Calculated properties

With RPBE//r²SCAN+rVV10, we obtain for the reaction O-H* + GaEt3 → O-GaEt2* + C2H6 (first ligand exchange) on α-cristobalite SiO₂(101) with single silanols (one OH per surface Si) at 4.9 per nm² (lateral cell area of 1.63 nm²) (remark: not checked against measurements) an E_ads before reaction (negative = bound) of 0.28 eV, a reaction energy ΔE, separated reactants → separated products of -0.99 eV, a reaction energy at the most stable site found, from separated reactants to separated products of -0.97 eV, a ΔE_rxn from the separated reactants to the adsorbed products, prior to desorption of -0.73 eV and an energy of desorption of the gaseous product of -0.26 eV.
Calculations on an O atom (bonded to 2 In and 1 Ga; 3.37 Å from the defect) at interstitial H (charge -1; as H on metal; nearest metals Zn at 1.6 Å, In at 1.8 Å, Zn at 3.0 Å, Ga at 3.2 Å and In at 3.3 Å) in InGaZnO₄ quenched into the amorphous state at 270 K ps⁻¹ with HSE06 on r²SCAN geometries (remark: such values missed their lab check; a learned potential made the glass; usually not the lowest form at this charge; includes a lasting rearrangement of the glass) yield an electric quadrupole coupling constant C_Q of the O-17 nucleus of 6.17 MHz.